{"formula": "Si", "case": "complex formed by a single vacancy and C at a substitutional site, charge +1, spin 1/2, about C3v symmetry, nucleus: Si with 4 Si at 2.35 to 2.36 Å, 6.16 Å from the atom with the most spin, mean of 3 alike", "xc": "PBEsol on HSE06 geometries", "remark": "sensitive to the k-mesh", "net spin on the atom (in its Voronoi cell) [electrons]": 0.009}